formula  symmetry  case  method  remark  maximum local spin moment [μ_B]  measured
NiO  R-3m, rhombohedral  -  AK13  -  1.519  ordered moment 2 μB (rhombohedral, for Ni, neutron diffraction)
KNaLaTaO₅  P4/nmm, tetragonal  molybdenum incorporated on the tantalum sublattice, 1 in 4  r2SCAN  doubtful: two programs disagree under PBEsol  0.516  -
Sr₃Ti₂RuO₉  P-3m1, trigonal  -  HSE06  -  1.498  -
Cr₂TaNbF₁₂  I4/mmm, tetragonal  -  LDA  -  3.125  -
sigma-Ni₂P₂O₇  -  (010) surface, 9.8 Å film  HSE06  not the ground state  1.781  -
CuGeO₃  P2₁/c, monoclinic  (010) surface, 6.8 Å film  r2SCAN+D3(BJ)  -  0.652  -
CsFeMo₂O₈  P-3, trigonal  -  r2SCAN+rVV10  not the ground state  4.074  -
Ca2ScOsO6  P21/c  (010) surface, 11.2 Å film  PBEsol  not the ground state  1.458  -